intermetallic Mg2CuGa (space group #11) / r²SCAN / elastic shear modulus: 34.3 GPa / Young's modulus: 87.2 GPa / Poisson's ratio (μ): 0.27 / D_calc: 4.38 g/cm^3 / bulk modulus under hydrostatic loading: 62.2 GPa / universal anisotropy index (5G_V/GR + KV/KR − 6): 1.2
intermetallic VCrRh6 (space group #187) / r²SCAN / elastic shear modulus: 127 GPa / Young's modulus: 328 GPa / Poisson's ratio (μ): 0.29 / D_calc: 11.1 g/cm^3 / bulk modulus under hydrostatic loading: 257 GPa / universal anisotropy index (5G_V/GR + KV/KR − 6): 0.25
BaLaTe4 (barium lanthanum telluride) (space group #12) / r²SCAN+rVV10 / elastic shear modulus: 18.7 GPa / Young's modulus: 48.0 GPa / Poisson's ratio (μ): 0.28 / D_calc: 6.05 g/cm^3 / bulk modulus under hydrostatic loading: 35.3 GPa / universal anisotropy index (5G_V/GR + KV/KR − 6): 1.4
Ta2AuC (space group P63/mmc) / r²SCAN / elastic shear modulus: 90.3 GPa / Young's modulus: 240 GPa / Poisson's ratio (μ): 0.33 / D_calc: 16.1 g/cm^3 / bulk modulus under hydrostatic loading: 232 GPa / universal anisotropy index (5G_V/GR + KV/KR − 6): 0.01
Ti4GaC3 (titanium gallium carbide) (space group #194) / r²SCAN / elastic shear modulus: 149 GPa / Young's modulus: 353 GPa / Poisson's ratio (μ): 0.19 / D_calc: 5.18 g/cm^3 / bulk modulus under hydrostatic loading: 186 GPa / universal anisotropy index (5G_V/GR + KV/KR − 6): 0.04
Au2InTe3 (space group Cc) / r²SCAN+rVV10 / elastic shear modulus: 11.8 GPa / Young's modulus: 33.2 GPa / Poisson's ratio (μ): 0.40 / D_calc: 7.83 g/cm^3 / bulk modulus under hydrostatic loading: 56.5 GPa / universal anisotropy index (5G_V/GR + KV/KR − 6): 1.5
intermetallic Co7Sn8 (space group #10) / r²SCAN / elastic shear modulus: 63.4 GPa / Young's modulus: 160 GPa / Poisson's ratio (μ): 0.27 / D_calc: 8.80 g/cm^3 / bulk modulus under hydrostatic loading: 113 GPa / universal anisotropy index (5G_V/GR + KV/KR − 6): 0.38
intermetallic Y4HfIr5 (space group #123) / r²SCAN / elastic shear modulus: 53.9 GPa / Young's modulus: 145 GPa / Poisson's ratio (μ): 0.34 / D_calc: 12.8 g/cm^3 / bulk modulus under hydrostatic loading: 151 GPa / universal anisotropy index (5G_V/GR + KV/KR − 6): 0.08
CrNb3S6 (chromium niobium sulfide) (space group #182) / r²SCAN / elastic shear modulus: 71.8 GPa / Young's modulus: 170 GPa / Poisson's ratio (μ): 0.18 / D_calc: 4.91 g/cm^3 / bulk modulus under hydrostatic loading: 87.6 GPa / universal anisotropy index (5G_V/GR + KV/KR − 6): 0.14
intermetallic Rh2VGa (space group #123) / r²SCAN / elastic shear modulus: 104 GPa / Young's modulus: 269 GPa / Poisson's ratio (μ): 0.30 / D_calc: 10 g/cm^3 / bulk modulus under hydrostatic loading: 220 GPa / universal anisotropy index (5G_V/GR + KV/KR − 6): 0.67
cubic CsSrCl3 (space group Pm-3m) / r²SCAN+rVV10 / elastic shear modulus: 12.2 GPa / Young's modulus: 31.4 GPa / Poisson's ratio (μ): 0.29 / D_calc: 3.05 g/cm^3 / bulk modulus under hydrostatic loading: 24.9 GPa / universal anisotropy index (5G_V/GR + KV/KR − 6): 2.8
HfMn2B2 (space group I4/mmm) / r²SCAN / elastic shear modulus: 139 GPa / Young's modulus: 333 GPa / Poisson's ratio (μ): 0.20 / D_calc: 9.44 g/cm^3 / bulk modulus under hydrostatic loading: 180 GPa / universal anisotropy index (5G_V/GR + KV/KR − 6): 0.24
Bi2CoRhO6 (bismuth cobalt rhodium oxide) (space group #14) / r²SCAN+U / elastic shear modulus: 55.3 GPa / Young's modulus: 143 GPa / Poisson's ratio (μ): 0.30 / D_calc: 9.16 g/cm^3 / bulk modulus under hydrostatic loading: 116 GPa / universal anisotropy index (5G_V/GR + KV/KR − 6): 0.32
Nb3N2 (niobium nitride) (space group #167) / r²SCAN / elastic shear modulus: 130 GPa / Young's modulus: 338 GPa / Poisson's ratio (μ): 0.30 / D_calc: 8.20 g/cm^3 / bulk modulus under hydrostatic loading: 287 GPa / universal anisotropy index (5G_V/GR + KV/KR − 6): 0.17
Y2Cu4AlSi3 (yttrium copper aluminum silicide) (space group #115) / r²SCAN / elastic shear modulus: 68.2 GPa / Young's modulus: 172 GPa / Poisson's ratio (μ): 0.26 / D_calc: 5.70 g/cm^3 / bulk modulus under hydrostatic loading: 120 GPa / universal anisotropy index (5G_V/GR + KV/KR − 6): 0.59
intermetallic BaCa2Pt2 (space group #36) / r²SCAN / elastic shear modulus: 18.0 GPa / Young's modulus: 47.8 GPa / Poisson's ratio (μ): 0.33 / D_calc: 7.16 g/cm^3 / bulk modulus under hydrostatic loading: 47.2 GPa / universal anisotropy index (5G_V/GR + KV/KR − 6): 0.15
Au8In2Ge (gold indium germanide) (space group #71) / r²SCAN / elastic shear modulus: 14.2 GPa / Young's modulus: 40.9 GPa / Poisson's ratio (μ): 0.44 / D_calc: 14.9 g/cm^3 / bulk modulus under hydrostatic loading: 114 GPa / universal anisotropy index (5G_V/GR + KV/KR − 6): 1.9
YVGe (yttrium vanadium germanide) (space group #129) / r²SCAN / elastic shear modulus: 60.8 GPa / Young's modulus: 152 GPa / Poisson's ratio (μ): 0.25 / D_calc: 6.05 g/cm^3 / bulk modulus under hydrostatic loading: 101 GPa / universal anisotropy index (5G_V/GR + KV/KR − 6): 1.1
Pt13In9 (space group C2/m) / r²SCAN / elastic shear modulus: 45.8 GPa / Young's modulus: 126 GPa / Poisson's ratio (μ): 0.37 / D_calc: 15.2 g/cm^3 / bulk modulus under hydrostatic loading: 168 GPa / universal anisotropy index (5G_V/GR + KV/KR − 6): 0.84
MnO3Si (space group #15) / r²SCAN+U / elastic shear modulus: 46.4 GPa / Young's modulus: 119 GPa / Poisson's ratio (μ): 0.29 / D_calc: 3.75 g/cm^3 / bulk modulus under hydrostatic loading: 80.6 GPa / universal anisotropy index (5G_V/GR + KV/KR − 6): 1.5; vs measured: bulk modulus = 88 GPa (clinopyroxene HP-C2/c, high-pressure phase); MnO3Si (rhodonite, P-1): density = 3.7 g/cm³
MgZrTi (space group Cmcm) / r²SCAN / elastic shear modulus: 29.5 GPa / Young's modulus: 77.5 GPa / Poisson's ratio (μ): 0.31 / D_calc: 4.27 g/cm^3 / bulk modulus under hydrostatic loading: 68.5 GPa / universal anisotropy index (5G_V/GR + KV/KR − 6): 7.4
Ca6NiN5 (space group P63/mcm) / r²SCAN / elastic shear modulus: 36.1 GPa / Young's modulus: 94.8 GPa / Poisson's ratio (μ): 0.31 / D_calc: 3.05 g/cm^3 / bulk modulus under hydrostatic loading: 84.6 GPa / universal anisotropy index (5G_V/GR + KV/KR − 6): 0.47
Ca2OSb2Sc2 (space group #139) / r²SCAN / elastic shear modulus: 36.9 GPa / Young's modulus: 93.6 GPa / Poisson's ratio (μ): 0.27 / D_calc: 4.48 g/cm^3 / bulk modulus under hydrostatic loading: 66.0 GPa / universal anisotropy index (5G_V/GR + KV/KR − 6): 0.12
BCrO4Pb (space group #62) / r²SCAN+U / elastic shear modulus: 49.2 GPa / Young's modulus: 124 GPa / Poisson's ratio (μ): 0.26 / D_calc: 6.49 g/cm^3 / bulk modulus under hydrostatic loading: 76.5 GPa / universal anisotropy index (5G_V/GR + KV/KR − 6): 4.3
intermetallic La3MnBi5 (space group #193) / r²SCAN+rVV10 / elastic shear modulus: 19.8 GPa / Young's modulus: 53.1 GPa / Poisson's ratio (μ): 0.34 / D_calc: 9.41 g/cm^3 / bulk modulus under hydrostatic loading: 56.0 GPa / universal anisotropy index (5G_V/GR + KV/KR − 6): 0.28
Li4RuH6 (space group R-3c) / r²SCAN / elastic shear modulus: 27.0 GPa / Young's modulus: 61.8 GPa / Poisson's ratio (μ): 0.14 / D_calc: 2.39 g/cm^3 / bulk modulus under hydrostatic loading: 29.0 GPa / universal anisotropy index (5G_V/GR + KV/KR − 6): 0.90
C12H16O2 (space group P-1) / r²SCAN+rVV10 / elastic shear modulus: 7.4 GPa / Young's modulus: 18.3 GPa / Poisson's ratio (μ): 0.24 / D_calc: 1.35 g/cm^3 / bulk modulus under hydrostatic loading: 11.4 GPa / universal anisotropy index (5G_V/GR + KV/KR − 6): 1.1
Fe3Co4Ge (iron cobalt germanide) (space group #123) / r²SCAN / elastic shear modulus: 111 GPa / Young's modulus: 281 GPa / Poisson's ratio (μ): 0.27 / D_calc: 8.56 g/cm^3 / bulk modulus under hydrostatic loading: 201 GPa / universal anisotropy index (5G_V/GR + KV/KR − 6): 0.53
intermetallic Nb11W (space group #71) / r²SCAN / elastic shear modulus: 27.2 GPa / Young's modulus: 77.7 GPa / Poisson's ratio (μ): 0.43 / D_calc: 9.37 g/cm^3 / bulk modulus under hydrostatic loading: 183 GPa / universal anisotropy index (5G_V/GR + KV/KR − 6): 3.4
Ge3PS4Sc8 (space group #166) / r²SCAN / elastic shear modulus: 59.8 GPa / Young's modulus: 147 GPa / Poisson's ratio (μ): 0.23 / D_calc: 3.98 g/cm^3 / bulk modulus under hydrostatic loading: 89.3 GPa / universal anisotropy index (5G_V/GR + KV/KR − 6): 0.32
Ba2BiMnS5 (barium bismuth manganese sulfide) (space group #36) / r²SCAN+rVV10 / elastic shear modulus: 20.8 GPa / Young's modulus: 54.1 GPa / Poisson's ratio (μ): 0.30 / D_calc: 4.88 g/cm^3 / bulk modulus under hydrostatic loading: 43.8 GPa / universal anisotropy index (5G_V/GR + KV/KR − 6): 1.2
intermetallic Mg3Ag4Ga (space group #139) / r²SCAN / elastic shear modulus: 30.3 GPa / Young's modulus: 80.4 GPa / Poisson's ratio (μ): 0.33 / D_calc: 6.81 g/cm^3 / bulk modulus under hydrostatic loading: 76.9 GPa / universal anisotropy index (5G_V/GR + KV/KR − 6): 3.2